clean (110) facet of W, reaction WCl5 → WCl4* + Cl* at a full inhibitor layer of acetylacetone (enol) (bound by Hacac → C5H7O2* + ½ H2; 2.7 per nm²), less one molecule per cell,, in-plane cell area 1.48 nm²
functional: rev-vdW-DF2//r2SCAN+rVV10
remark: not checked against measurements
ΔE_TS (vs. separated reactants): -5.37 eV
activation barrier from the adsorbed state: 0.25 eV
energy of the adsorbed products relative to the separated reactants: -5.38 eV

non-crystalline Si₃N₄ with 4.3 surface NH₂ and 4.3 surface NH per square nanometer, reaction N-H* + MoCl5 → N-MoCl4* + HCl at a full inhibitor layer of pivalic acid (bound by tBuCOOH + NH2* → C5H9O2* + NH3; 3.4 per nm²), in-plane cell area 1.16 nm²
functional: rev-vdW-DF2//r2SCAN+rVV10
remark: not checked against measurements; from a constrained structure, not a true saddle; its edge-sharing tetrahedra may be unusually reactive; one patch of a glass that a learned potential made; the slab has a lower form
ΔE_TS (vs. separated reactants): 5.25 eV
activation barrier from the adsorbed state: 5.74 eV
ΔE_TS = E_TS(with inhibitor) − E_TS(without inhibitor), best site on each surface: 6.09 eV

methylated a-SiO₂ slab modeling SiOCH, bearing 2.8 Si-CH₃ groups and 1.4 OH groups per nm², reaction [C2H3O2]* + Hf(NMe2)4 → NMe2* + [C2H3O2]Hf(NMe2)3 (Hf(NMe2)4 = tetrakis(dimethylamido)hafnium) at a full inhibitor layer of acetic acid (bound by AcOH + OH* → C2H3O2* + H2O; 0.7 per nm²), in-plane cell area 1.45 nm²
functional: ωB97M-V//r2SCAN+rVV10
remark: not checked against measurements; a higher saddle may lie on the way; an unconfirmed saddle; one patch of a glass that a learned potential made; the slab may have a lower form
ΔE_TS (vs. separated reactants): 0.06 eV
activation barrier from the adsorbed state: 0.95 eV

amorphous HfO₂ with 6.7 OH/nm², reaction [C4H10O3P]* + Ru(tmm)(CO)3 → [C4H10O3P]Ru(tmm)(CO)2* + CO (Ru(tmm)(CO)3 = tricarbonyl(trimethylenemethane)ruthenium) at a full inhibitor layer of butylphosphonic acid (bound by BuPO3H2 + OH* → PC4H10O3* + H2O; 3.3 per nm²), less one molecule per cell,, in-plane cell area 1.19 nm²
functional: rev-vdW-DF2//r2SCAN+rVV10
remark: not checked against measurements; an unconfirmed saddle; one patch of a glass that a learned potential made
ΔE_TS (vs. separated reactants): 1.09 eV
activation barrier from the adsorbed state: 1.84 eV

clean (0001) facet of Ru, reaction [CHO2]* + HfCl4 → Cl* + [CHO2]HfCl3* at a full inhibitor layer of HCOOH (bound by HCOOH → CHO2* + ½ H2; 7.6 per nm²), less one molecule per cell,, in-plane cell area 1.57 nm²
functional: r2SCAN+rVV10
remark: not checked against measurements
ΔE_TS (vs. separated reactants): -1.80 eV
activation barrier from the adsorbed state: 0.31 eV
energy of the adsorbed products relative to the separated reactants: -1.82 eV

amorphous Al₂O₃ with 7.2 OH/nm², reaction Mo(CO)6 → Mo(CO)5* + CO at a full inhibitor layer of trichloro(propyl)silane (bound by Si(nPr)Cl3 + H* → SiC3H7Cl2* + HCl; 2.7 per nm²), less one molecule per cell,, in-plane cell area 1.11 nm²
functional: HSE06-D3(BJ)//r2SCAN+rVV10
remark: not checked against measurements; an unconfirmed saddle; one patch of a glass that a learned potential made; the slab has a lower form
ΔE_TS (vs. separated reactants): 0.62 eV
activation barrier from the adsorbed state: 1.55 eV

clean (110) facet of Mo, reaction Mo(NtBu)2(NMe2)2 → Mo(NtBu)2(NMe2)* + NMe2* (Mo(NtBu)2(NMe2)2 = bis(tert-butylimido)bis(dimethylamido)molybdenum) at a full inhibitor layer of aniline (bound by aniline → C6H6N* + ½ H2; 2.6 per nm²), in-plane cell area 1.54 nm²
functional: rev-vdW-DF2//r2SCAN+rVV10
remark: not checked against measurements; from a constrained structure, not a true saddle
ΔE_TS (vs. separated reactants): 2.76 eV
activation barrier from the adsorbed state: 3.52 eV
ΔE_TS = E_TS(with inhibitor) − E_TS(without inhibitor), best site on each surface: 6.77 eV

bare TiN(100) surface, reaction [C4H9S]* + Ru(dmbd)(CO)3 → [C4H9S]Ru(dmbd)(CO)2* + CO (Ru(dmbd)(CO)3 = tricarbonyl(2,3-dimethylbutadiene)ruthenium) at a full inhibitor layer of butanethiol (bound by BuSH → C4H9S* + ½ H2; 5.6 per nm²), less one molecule per cell,, in-plane cell area 1.78 nm²
functional: optB88-vdW//r2SCAN+rVV10
remark: not checked against measurements; from a constrained structure, not a true saddle; the reference layer relaxed to a lower form
ΔE_TS (vs. separated reactants): 2.14 eV

clean (111) facet of Cu, reaction Ru(chd)(CO)3 → Ru(chd)(CO)2* + CO* (Ru(chd)(CO)3 = tricarbonyl(1,3-cyclohexadiene)ruthenium), in-plane cell area 0.88 nm²
functional: r2SCAN+rVV10
remark: this method missed its lab check on barriers
ΔE_TS (vs. separated reactants): -1.05 eV